Calculated properties

Task: estimate the MS0 result for the (1 1 0) surface of tetragonal Co₄Ni in I4/m, no. 87 (11.6 Å film) (remark: doubtful: it includes the strain energy of another functional's geometry).
Answer: surface formation energy 2.73 J m-2

Q: What does PBEsol give for the (101̄0) surface of hexagonal Cd₃S₂Te in P6₃mc, no. 186 (7.4 Å film)?
A: The surface formation energy is 0.26 J m-2.

Task: estimate the HSE06 result for the (1 0 0) surface of orthorhombic Bi₂GeRh₃ in Cmc2₁, no. 36 (17.4 Å film) (remark: doubtful: it includes the strain energy of another functional's geometry).
Answer: surface formation energy 0.83 J m-2

Q: What does r2SCAN give for the (110) surface of Mo2RhNi in Pmmm (8.8 Å film)?
A: The surface formation energy is 2.56 J m-2.

Task: estimate the PET-MAD-S 1.6 (machine-learned potential) result for the (112̄0) surface of rhombohedral AgAuBaMg in R3m, no. 160 (7.1 Å film).
Answer: surface formation energy 0.69 J m-2

Task: estimate the PBEsol result for the (0 0 1) surface of tetragonal dysprosium orthovanadate in I4₁/a, no. 88 (5.6 Å film).
Answer: surface formation energy 0.67 J m-2

Q: What does r2SCAN give for the (0001) surface of trigonal Ni₆Sc₂Si in P3̄m1, no. 164 (21.2 Å film)?
A: The surface formation energy is 1.74 J m-2.

Task: estimate the r2SCAN+SOC result for the (110) surface of Ta5Ru in P4/mmm (9.1 Å film) (remark: doubtful: it includes the strain energy of another functional's geometry).
Answer: surface formation energy 2.78 J m-2

Q: What does LDA give for the (0 0 1) surface of monoclinic CoIr₂ in C2/m, no. 12 (12.0 Å film) (remark: doubtful: it includes the strain energy of another functional's geometry)?
A: The surface formation energy is 3.73 J m-2.

Q: What does HSE06 give for the (100) surface of BeHgS2 in Pmn21 (5.5 Å film)?
A: The surface formation energy is 0.29 J m-2.

Task: estimate the r2SCAN+SOC result for the (1 0 1) surface of tetragonal AuGaSe₂ in P4₂/m, no. 84 (4.4 Å film) (remark: doubtful: it includes the strain energy of another functional's geometry).
Answer: surface formation energy 0.28 J m-2

Q: What does PBEsol give for the (1 0 0) surface of tetragonal AgAlHg₂Se₄ in I4̄2m, no. 121 (15.0 Å film)?
A: The surface formation energy is 0.34 J m-2.

Task: estimate the PBEsol result for the (0001) surface of rhombohedral AuBi₆Pd₃Sb₂ in R3̄, no. 148 (7.9 Å film) (remark: doubtful: the cells may differ in a second way, such as a distortion that only some of them made, so their differences needn't come from the stated change).
Answer: surface formation energy 0.43 J m-2

Task: estimate the SevenNet-l3i5 (machine-learned potential) result for the (110) surface of Hf2NbAg in P4/mmm (4.8 Å film).
Answer: surface formation energy 1.28 J m-2

Q: What does PBEsol+D3(BJ) give for the (1 0 0) surface of orthorhombic strontium dioxide in Immm, no. 71 (10.5 Å film) (remark: doubtful: it includes the strain energy of another functional's geometry)?
A: The surface formation energy is 1.07 J m-2.

Q: What does HSE06 give for the (1 0 0) surface of tetragonal Cu₅Pt₄ in I4/mmm, no. 139 (15.8 Å film) (remark: doubtful: it includes the strain energy of another functional's geometry)?
A: The surface formation energy is 1.80 J m-2.

Q: What does LDA give for the (101̄0) surface of hexagonal InMgNi₂ in P6₃/mmc, no. 194 (3.7 Å film)?
A: The surface formation energy is 2.17 J m-2.

Task: estimate the HISS result for the (112̄0) surface of rhombohedral As₂Li₄Sr in R3̄m, no. 166 (10.9 Å film) (remark: doubtful: it includes the strain energy of another functional's geometry).
Answer: surface formation energy 0.84 J m-2

Task: estimate the HSE12 result for the (11-20) surface of Ti2Ru4PtAl3 in R3m (6.4 Å film) (remark: doubtful: it includes the strain energy of another functional's geometry).
Answer: surface formation energy 2.81 J m-2

Q: What does HSE06 give for the (112̄0) surface of rhombohedral GaInP₂ in R3̄m, no. 166 (8.0 Å film)?
A: The surface formation energy is 0.71 J m-2.

Q: What does r2SCAN give for the (110) surface of Pd8Sn in I4/mmm (17.6 Å film)?
A: The surface formation energy is 1.67 J m-2.

Task: estimate the vdW-DF-cx result for the (001) surface of ScNi8P2 in C2/m (20.2 Å film) (remark: doubtful: it includes the strain energy of another functional's geometry).
Answer: surface formation energy 2.46 J m-2

Task: estimate the PBEsol result for the (1 0 0) surface of tetragonal CoCuPt₂ in I4/mmm, no. 139 (3.8 Å film).
Answer: surface formation energy 2.26 J m-2

Q: What does MACE-MPA-0 (machine-learned potential) give for the (101̄1) surface of rhombohedral Co₃Ge₂ in R3̄m, no. 166 (4.2 Å film)?
A: The surface formation energy is 1.41 J m-2.

Task: estimate the PBEsol result for the (1 0 0) surface of tetragonal C₂FeSc in P4/nmm, no. 129 (8.3 Å film).
Answer: surface formation energy 2.36 J m-2

Task: estimate the LDA result for the (112̄0) surface of hexagonal indium monobismuthide in P6̄m2, no. 187 (15.4 Å film) (remark: doubtful: it includes the strain energy of another functional's geometry).
Answer: surface formation energy 0.43 J m-2

Task: estimate the HSE06 result for the (1 0 0) surface of tetragonal Rh₅Ru₄ in I4/mmm, no. 139 (8.0 Å film) (remark: doubtful: it includes the strain energy of another functional's geometry).
Answer: surface formation energy 2.78 J m-2

Task: estimate the r2SCAN+rVV10 result for the (110) surface of WMoAl2 in P4mm (9.1 Å film) (remark: doubtful: it includes the strain energy of another functional's geometry).
Answer: surface formation energy 2.29 J m-2

Task: estimate the LDA result for the (1 0 0) surface of monoclinic CdK₂S₄Sn in C2, no. 5 (10.6 Å film) (remark: doubtful: it includes the strain energy of another functional's geometry).
Answer: surface formation energy 0.35 J m-2

Q: What does PBEsol give for the (112̄0) surface of rhombohedral AuPd₃Sn₆ in R3̄m, no. 166 (8.8 Å film)?
A: The surface formation energy is 0.81 J m-2.

Q: What does r2SCAN give for the (1 1 0) surface of tetragonal CuMnZr₂ in P4/mmm, no. 123 (4.5 Å film)?
A: The surface formation energy is 1.44 J m-2.

Task: estimate the r2SCAN+SOC result for the (1 0 0) surface of orthorhombic Ag₂GeSTe₂ in Cmc2₁, no. 36 (6.5 Å film) (remark: doubtful: it includes the strain energy of another functional's geometry).
Answer: surface formation energy 0.14 J m-2